First-principles data

In3GaSe3S, sheet
functional: r²SCAN+D3(BJ)-ATM
ionisation energy: 6.3 eV

monoclinic YScO4 in #8, point defect Ti_Y, 12.5% Ti-doped
functional: DFT (r2SCAN)
lattice constant a: 6.671 Å
unit cell dimension b: 3.522 Å
unit-cell edge length c: 5.916 Å
average bond length at the dopant site (7 nearest neighbors): 2.069 Å
change in cell volume per atom: -1.814 %

orthorhombic Hf4PtGa3 in #25, neutral point defect Ga_Pt, simulation box of 32 atoms
functional: DFT (r2SCAN)
mean outward relaxation of the nearest neighbours around the defect: 0.029 Å
maximum change in position of a host atom: 0.067 Å

rhombohedral Pb4SnS2Se3 in #166, (11-20) slab, slab thickness = 8.5 Å
functional: DFT (PBEsol)
ionisation energy: 4.4 eV